Simulation summary

formula	symmetry	system	functional	remark	mean electron mass [m_e]
GaAl3P3As	R3m	-	TPSS	-	0.33
C₂₄H₅₆BiI₉N₄	P1̄	ε_[010] = +3%, uniaxial	HISS	-	5.46
C2Cl3N	P21/c	at 1.5 GPa	HSE06+D3(BJ)	-	1.18
SrPb5Te6	C2/m	+3% biaxial strain in the (001) plane	DFT (r2SCAN)	-	0.21
Zn₄CdS₂Se₃	R3m	-	DFT (r2SCAN)	-	0.14
Mn2SiSe4	I-42m	-	DFT-PBEsol	-	1.13
C₁₈H₁₀Cl₂O₂S₂	P1̄	under an applied pressure of 1 GPa	mBJ	doubtful	5.80
MgCl₂	-	ultrathin sheet, in-plane strain: +1%, biaxial	WC	doubtful: the differences between the cells may be largely numerical noise or rounding	0.39
C₆Cl₄Te₆Ru₂	C2/m	under an applied pressure of 2 GPa	DFT (LDA)	doubtful	0.56
C₉H₄Cl₃IO	P1̄	under an applied pressure of 1.5 GPa	r²SCAN+D3(BJ)	doubtful	2.34
C₁₃H₁₁Br₂N₂Sb	Cm	biaxially strained by +2% in the (001) plane, cell otherwise fixed	hybrid DFT (HSE06)	doubtful	3.46
MgLaYO4	Aem2	-	DFT (r2SCAN)	-	1.15
InBiSe₃	R3m	-	r²SCAN+D3(BJ)	doubtful	0.19
Cd₄GeSiO₈	P2/m	-	hybrid DFT (HSE06)	-	0.23
ZrAl₄GeO₁₀	Amm2	-	DFT (r2SCAN)	-	0.56
CrLiKO₄	I4̄	+1% equibiaxial strain in (001)	MGGAC	-	4.81
AlSbSSe₃	P1	-	DFT (r2SCAN)	-	0.70
CB₄Cl₆O	R3m	-	rVV10	doubtful: the result may have an error that comes from the set-up or the analysis	2.14
HgCd₅STe₅	Pmm2	-	DFT (r2SCAN)	-	0.07
C10F8	P21/c	+1.6% uniaxial strain along [010]	rev-vdW-DF2	doubtful	7.44
NOIF₄	I4cm	under an applied pressure of 1 GPa	rev-vdW-DF2	-	2.45
C₂H₆Hg	P2₁/c	-	mTASK	-	0.87
KAgO2	Pmmm	-2% biaxial strain in the (001) plane	DFT (r2SCAN)	-	0.75
SnRbCsF₆	P312	-	DFT-PBEsol	-	0.72